1. Ta((CH3)3CNH)(NH2)(ad) → Ta(NH2)(ad) + (CH3)3CNH(ad) (ε-TaN(10-11) slab, N termination): r2SCAN+rVV10//rev-vdW-DF2 (remark: the same calculation in rev-vdW-DF2 missed its lab check) activation barrier from the adsorbed reactant 0.86 eV